Simulation summary

DFT-HSE06 predicts that polar orthorhombic (Pca21) Hf0.5Zr0.5O2 with N on 1.56% of the anion sites and F on 1.56% of the anion sites (0 GPa, Hf16Zr16O62NF quasirandom supercell, single configuration, single domain, 1-axis on the long axis, 3-axis on the polarization vector as defined from cubic fluorite) (remark: not checked against measurements) has a piezoelectric tensor element e33 of -1.22 C/m², a piezoelectric tensor element e31 of -1.87 C/m², a piezoelectric tensor element e32 of -1.53 C/m², a piezoelectric tensor element e15 of -0.31 C/m² and a piezoelectric tensor element e24 of 0.56 C/m². RPBE//rev-vdW-DF2 gives the reaction Ir(cyclo[CCH2CH2CHCHCH2CH2CH])(MeCp)* → Ir(MeCp)* + cyclo[CCH2CH2CHCHCH2CH2CH]* on Ir(111) (remark: this method puts whole depositions too far uphill) a ΔE_rxn (species adsorbed separately) of -0.41 eV. scalar-relativistic Hartree-Fock predicts that an isolated pair of neutral Sc and Sn atoms (lowest electronic state found, relative to the separate atoms) (remark: not checked against measurements) has an interaction energy at a separation of 0.25 Å of 10785.7 eV, an interaction energy at a separation of 0.3 Å of 7044.5 eV, an interaction energy at a separation of 0.35 Å of 4748.5 eV, an interaction energy at a separation of 0.4 Å of 3333.7 eV, an interaction energy at a separation of 0.45 Å of 2419.4 eV and an interaction energy at a separation of 0.5 Å of 1808.8 eV. r2SCAN+rVV10 gives Zn-Si co-doped wurtzite AlN with 8.33% Zn and 8.33% Si on the cation sites ((0001)-oriented film at +3% biaxial strain, single Al40Zn4Si4N48 special quasirandom structure, monodomain) (remark: not checked against measurements) a piezoelectric tensor element e33 of 2.03 C/m², a piezoelectric tensor element e31 of -0.39 C/m², a piezoelectric tensor element e15 of -0.12 C/m² and a clamped-film piezoelectric coefficient e31,f of -1.10 C/m². ωB97M-V without VV10//ωB97X-D3(BJ) gives gaseous SiH(OMe) (name: hydrido(methoxo)silicon) (remark: not checked against measurements) a static isotropic electronic polarizability α_iso of 7.43 Å^3. DFT-HSE06 gives Cu at the Zn position (CuZn) in wurtzite zinc(II) oxide (charge +1, spin 1, about C1 symmetry, nucleus: Zn with 4 O at 1.95 to 2.04 Å, 3.21 Å from the atom with the most spin, mean of 3 alike) (remark: the isotropic part lacks core polarization) a smallest-magnitude principal value of the ⁶⁷Zn hyperfine tensor of -2.65 MHz, a ⁶⁷Zn principal hyperfine coupling constant (intermediate in magnitude) of -3.33 MHz and a principal component of A(⁶⁷Zn) with the largest absolute value of -4.08 MHz. harmonic transition-state theory on RPBE//rev-vdW-DF2 predicts that the reaction SiClF* → SiCl* + F* on Si-terminated Mo5Si3(110) has a log₁₀ of the forward rate constant k_f (s⁻¹) at 200 °C of 2.7, a log₁₀ of the forward rate constant k_f (s⁻¹) at 300 °C of 4.4, a log₁₀ of the forward rate constant k_f (s⁻¹) at 400 °C of 5.5 and a log10 of the reverse rate constant in s⁻¹ at 300 °C, per site at unit coverages of 7.3. RPBE//rev-vdW-DF2 gives the reaction OH* → H* + O* on Si-terminated PtSi(011) (axes b < a < c) (remark: not checked against measurements; the surface itself rearranges) a ΔE_rxn (species adsorbed separately) of 0.47 eV. r2SCAN+rVV10//rev-vdW-DF2 gives the surface reaction Mo(NH3)Cl3(ads) → MoCl3(ads) + NH3(ads) on Mo/N-terminated β-Mo2N(001) (remark: the same calculation in rev-vdW-DF2 missed its lab check; may include the slab's own magnetism; the barrier may be far too high, as the path may not begin at the reactant's lowest pose) an activation barrier relative to the adsorbed reactant of 0.50 eV. CCSD(T)//PBE0-D3(BJ) predicts that the gas-phase reaction AlCl2(OMe) → AlHCl2 + HCHO (remark: not checked against measurements) has a ΔrH(298 K) of 212.1 kJ mol⁻¹. PBEsol ΔSCF on HSE06 geometries gives an O atom (bonded to 1 Al at 1.76 Å and 3 Hf at 1.98 to 2.77 Å; 2.2 Å from the defect's centre; 0.3 Å into the amorphous HfO2 from the interface) at an O vacancy (charge 0; 0.5 Å into the amorphous Al2O3 from the interface) in a stack of amorphous HfO2 film on amorphous Al2O3 (remark: atoms' shifts narrowly missed their lab check; one small model of the interface) an oxygen 1s binding energy minus its average over the interior of the amorphous HfO2 lacking the defect of 0.54 eV, a ΔE_init(O 1s) relative to the mean binding energy inside defect-free a-HfO2 of 0.24 eV and a final-state contribution to the O 1s core-level shift relative to the mean line inside defect-free amorphous HfO2 of 0.30 eV. r2SCAN-D4/SMD//B3LYP-D4 predicts that Si–O bond scission in aqueous Si(OH)2F-OSi(OH)3, a molecular model of SiO2, by H2O with the aid of H2SO4 (microsolvated by 3 additional H2O, c(preassociated etchant) = 1 mol/L, associative path) (remark: this method missed its lab check) has a G(reactant complex) − G(separated reactants) at 25 °C of -2.6 kJ mol⁻¹, a free energy of the Si–O bond-forming transition state TS1 relative to the isolated reactants at 25 °C of 49.4 kJ mol⁻¹, a Gibbs energy change from the separated reactants to the first intermediate (adduct) at 25 °C of 36.3 kJ mol⁻¹, a free energy of the hydrogen-transfer transition state TS2 with respect to the isolated reactants at 25 °C of 50.4 kJ mol⁻¹, a Gibbs energy ΔG of the 2nd intermediate (addition complex) relative to the infinitely separated reactants at 25 °C of 41.3 kJ mol⁻¹ and a ΔG(TS3, H transfer) vs. separated reactants at 25 °C of 45.3 kJ mol⁻¹. DFT-PBEsol gives the perovskite compound KNbO3 (P4mm phase, (001) film, biaxial strain of -2%, a ≤ b in pseudocubic notation) (remark: the same calculation in PBEsol on the r2SCAN+rVV10 structure missed its lab check) an ε_∞,aa of 5.93, a high-frequency dielectric constant along b of 5.93 and a cc component of the high-frequency dielectric tensor ε_∞ of 4.75. PBEsol + Boltzmann transport with a constant mean free path predicts that LaAg2In in Fm-3m (r2SCAN structure) (remark: the same calculation in r2SCAN missed its lab check; the lattice has imaginary phonons at 295 K in one or more functionals) has a 295 K ordinary Hall coeff. (low field, − for electrons, + for holes) of 3.99 ×10⁻¹⁰ m³/C. r2SCAN-D4//ωB97X-D3(BJ) predicts that the gas-phase dissociation BCl2(Me-amd) → BCl(Me-amd) + Cl (Me-amd: N,N'-dimethylacetamidinato) (remark: not checked against measurements) has a bond strength (BDE, 0 K) of 4.35 eV. r2SCAN+rVV10 gives bis(ethylcyclopentadienyl)ruthenium adsorbed on a full inhibitor layer of benzoic acid (bound by PhCOOH + NH2* → C7H5O2* + NH3; 4.3 per nm²), less one molecule per cell, on amorphous Si3N4 with 4.3 NH2 and 4.3 NH per nm² (1.16 nm² cell) (remark: one patch of a glass that a learned potential made; the slab has a lower form) a minimum distance between hydrogen atoms of the molecule and hydrogen atoms of the inhibitors of 2.08 Å, a z(Ru, precursor) − z(top heavy atom, undisturbed layer) of 0.9 Å and a Bader charge of the adsorbate of 0.02 e. transition-state theory on rev-vdW-DF2//r2SCAN+rVV10 predicts that the reaction O-H* + Hf(MeCp)2Me(OMe) → O-Hf(MeCp)2Me* + MeOH (Hf(MeCp)2Me(OMe) = methoxo(methyl)bis(methylcyclopentadienyl)hafnium) at a full inhibitor layer of trimethoxy(propyl)silane (bound by Si(nPr)(OMe)3 + H* → SiC5H13O2* + CH4O; 2.5 per nm²), less one molecule per cell, on amorphous HfO2 film surface with an areal OH density of 6.7/nm² (1.19 nm² slab cell, gas phase at 10 Pa) (remark: not checked against measurements; from a constrained structure, not a true saddle; one patch of a glass that a learned potential made; the products lie above the transition state; with estimated vibrations) has an activation energy for reaction out of the adsorbed state from the Arrhenius equation at 250 °C of 1.77 eV, a log10 of the forward rate constant from the adsorbed state (s⁻¹) at 250 °C of -6.2 and a log10 of the reactive sticking probability at 250 °C of -16.7. DFT-r2SCAN gives tantalum mononitride (TaN) in P-6m2 (WC-type, uniaxial tension along [0001], other stress components relaxed) a length of the most stretched Ta–N bond at 12.5% tensile strain of 2.329 Å and a length of the most stretched Ta–N bond at 15% tensile strain of 2.352 Å. PBEsol on HSE06 geometries predicts that the vacancy–Cl complex (VO–ClO) in baddeleyite (zirconium oxide) (charge -2, spin 1/2, on the O site with 4 Zr at a mean 2.21 Å and the O site with 3 Zr at a mean 2.09 Å, about C1 symmetry, nucleus: Zr with 5 O at 2.13 to 2.45 Å and 1 Cl at 2.41 Å, 3.19 Å from the atom with the most spin) (remark: hardly checked against measurements for such a metal; the orbital term is left out, and may be large; the isotropic part lacks core polarization) has a Zr-91 spin-dipolar hyperfine constant A_dip (A∥ = A_iso + 2A_dip) of 5.63 MHz. r2SCAN-D4//ωB97X-D3(BJ) predicts that the gas-phase dissociative ionization e⁻ + As(vinyl)2 → As(vinyl) + C2H3⁺ + 2 e⁻ (remark: not checked against measurements) has a 0 K thermochemical limit for the reaction of 11.72 eV. DFT-r2SCAN gives S substituting for Co at the coincidence interface of Si-terminated CoSi2(111) with Si-terminated 3C-SiC(111) (1 solute per 1.10 nm², 9:13 surface unit cell match, twist angle 13.9°, SiC strain 1.5% and 1.5%) (remark: not checked against measurements; an idealized interface, with no sites tried inside the SiC) an energy of the solute at its most stable segregation site minus that on a substitutional site in bulk CoSi2 of -0.52 eV. r2SCAN with a full core hole predicts that an O atom (neighbours Ga at 1.87 Å (which has 4 O), Ga at 1.91 Å (4 O), Ga at 1.94 Å (4 O); 2.06 Å from the defect) at an O vacancy (charge +2; the missing O was bonded to 3 Ga; nearest metals Ga at 1.9 Å, Ga at 2.0 Å, Ga at 2.1 Å, Ga at 2.7 Å and Ga at 2.9 Å) in am-Ga2O3 (broadening width 1 eV, energies corrected to reproduce the experimental peak in ZnO) (remark: not checked against measurements; a learned potential made the glass) has an O K-edge XAS peak cross-section (1st of 2 peaks) of 1.32 Mb and an O K-edge absorption cross section at the 2nd of 2 peaks of 0.86 Mb. ωB97M-V//ωB97X-D3(BJ) gives dissociative electron capture by gaseous PtBr4 to give PtBr3⁻ and atomic bromine (remark: not checked against measurements; a ground state's spin is unsure) a 0 K thermochemical limit for the reaction of -2.95 eV. rev-vdW-DF2//PBE0-D3(BJ) gives the gas-phase reaction CHCCHCCCHCHO → CHCCHCCCH + HCO (remark: not checked against measurements) a heat of reaction, ΔH, at 298 K of 337.4 kJ mol⁻¹. B2GP-PLYP-D3(BJ)//ωB97X-D3(BJ) predicts that the gas-phase bond fission of SiClI3 yielding SiClI2 + I (remark: not checked against measurements) has a bond strength (BDE, 0 K) of 2.88 eV. CCSD(T)//PBE0-D3(BJ) gives the gas-phase reaction Si(NMe2)4 + H2S → Si(NMe2)3(SH) + HNMe2 (remark: not checked against measurements) a ΔrH(298 K) of 6.8 kJ mol⁻¹. transition-state theory on HSE06-D3(BJ)//r2SCAN+rVV10 (no better than guessing on published processes) predicts that the initial uptake of tricarbonyl(trimethylenemethane)ruthenium after the inhibitor butanal (100 Pa; a full layer wherever it stays) on a-Si3N4 (4.3 NH2/nm², 4.3 NH/nm²) vs. a-SiO2 (4.1 OH/nm²) (precursor partial pressure 10 Pa) (remark: r2SCAN+rVV10 missed its lab check on sticking probabilities; first steps on ideal surfaces, not a film's selectivity; one patch of a glass that a learned potential made; the limits are for a further step that takes 1 s or no time; the reference surface relaxed to a lower form; the slab has a lower form; this approach missed its lab check on selectivity) has a lower bound on log₁₀(r_Si3N4/r_SiO2) at 150 °C of -5.6, a lower bound on log₁₀(r_Si3N4/r_SiO2) at 250 °C of -6.3, a lower bound on log₁₀(r_Si3N4/r_SiO2) at 350 °C of -5.6, an upper limit of lg(R_Si3N4/R_SiO2) at T = 150 °C of -2.3, an upper limit of lg(R_Si3N4/R_SiO2) at T = 250 °C of 0.5 and an upper limit of lg(R_Si3N4/R_SiO2) at T = 350 °C of 3.9. transition-state theory on r2SCAN+rVV10 gives the etch step *MoO + *O → MoO2(g) (the Mo is an adatom, and takes O from the terrace) on Mo(110) with 3.6×10¹⁴ O/cm² on its terrace (1.12 nm² supercell) (remark: not checked against measurements; the products lie above the transition state) a decimal logarithm of the rate constant for surmounting the barrier (s⁻¹) at T = 25 °C of 7.6, a decimal logarithm of the rate constant for surmounting the barrier (s⁻¹) at T = 250 °C of 10.0 and a decimal logarithm of the rate constant for surmounting the barrier (s⁻¹) at T = 600 °C of 11.2. DFT-r2SCAN predicts that B bound to a monovacancy in titanium (Ti) in P6_3/mmc (remark: not checked against measurements) has a log₁₀(N_vac/N_host) for a trapped B fraction of 0.5 at T = 100 °C of -16.0, a log₁₀(N_vac/N_host) for a trapped B fraction of 0.5 at T = 400 °C of -9.4 and a log₁₀(N_vac/N_host) for a trapped B fraction of 0.5 at T = 800 °C of -6.4. DFT (LDA) predicts that cubic rocksalt (B1) AlN with 8.33% boron substitution on the cation sublattice (zero pressure, one Al44B4N48 SQS) (remark: the same calculation in r2SCAN+rVV10 missed its lab check) has a relative energy with respect to the wurtzite phase of 292.6 meV per formula unit. r2SCAN+rVV10 predicts that wurtzite Al0.75Sc0.25N with 8.33% Zn on the cation sublattice and 8.33% O on the anion sublattice (zero stress, one Al32Sc12Zn4N44O4 SQS supercell, best unconstrained minimum-energy path found for switching 48 f.u.) (remark: not checked against measurements) has a polarization switching barrier of 82.0 meV per formula unit. DFT-PBEsol predicts that monoclinic CoGe in C2/m (r2SCAN structure, axes b < c < a) has a mean Fermi velocity v_F of 4.49 ×10⁵ m/s.